{"formula": "chalcopyrite ZnSiAs₂ (110) surface", "sg": "I4̄2d", "case": "7.9 Å film", "xc": "DFT (PBEsol)", "ionization potential [eV]": 5.1}
{"formula": "trigonal NbTaC", "sg": "P3m1", "case": "P replacing C, 1 in 9", "xc": "SevenNet-l3i5 (machine-learned potential)", "substitution energy E_sub [eV]": 1.0}
{"formula": "Sn4Ge3Si5", "sg": "Cm", "case": "neutral Ge vacancy (next to 3 Si and 1 Sn), 36-atom cell", "xc": "DFT (LDA)", "largest atomic spin magnetic moment [μB]": 0.000}
{"formula": "monoclinic In₂Sc₃N₅", "sg": "C2/m", "case": "Cd replacing In, 1 in 6", "xc": "DFT (PBEsol)", "theoretical widest DOS gap near the Fermi level EF [eV]": 1.615, "theoretical HOMO-LUMO energy gap ΔEHL [eV]": 0.000}
{"formula": "cubic SrH₂ (111) surface", "sg": "Fm3̄m", "case": "10.2 Å film", "xc": "DFT (PBEsol)", "remark": "doubtful: it includes the strain energy of another functional's geometry", "γ_surf [J m⁻²]": 0.4}
{"formula": "orthorhombic Pd₂SeO", "sg": "Fmmm", "xc": "DFT (PBEsol)", "density ρ [g/cm³]": 7.821, "average nearest-neighbor distance ⟨dNN⟩ [Å]": 2.195, "cell length a [Å]": 6.512, "cell parameter along the b axis [Å]": 6.566, "length of lattice vector c [Å]": 12.23, "avg. distance from O to its 4 NNs [Å]": 2.161}
{"formula": "Al₂Ba₃Si₂", "case": "(010)-cut slab, about 10 Å thick, with Ca for the outermost Ba", "xc": "DFT (PBE)", "WF [eV]": 2.8}
{"formula": "In2Ga2STe3", "sg": "P3m1", "xc": "PBEsol+D3", "theoretical HOMO-LUMO energy gap ΔEHL [eV]": 0.174}
{"formula": "cubic GaAg₂Li", "sg": "Fm3̄m", "case": "Pd replacing Ag, 1 in 16", "xc": "PET-OMat-S (machine-learned potential)", "substitution energy E_sub [eV]": -0.7}
{"formula": "Co", "sg": "Fm-3m", "case": "(111) surface, 14.0 Å film", "xc": "DFT (PBEsol)", "γ_surf [J m⁻²]": 2.5, "observed": "Co (Fm-3m): mean surface energy = 2.282 J/m² (high temperature, near melting point)"}
{"formula": "GeS", "case": "sheet", "xc": "DFT (LDA)", "ionization potential [eV]": 4.7}
{"formula": "Cs2NaFeF6", "sg": "Fm-3m", "case": "(110) surface, 6.1 Å film", "xc": "DFT (PBEsol)", "largest atomic spin magnetic moment [μB]": 4.105}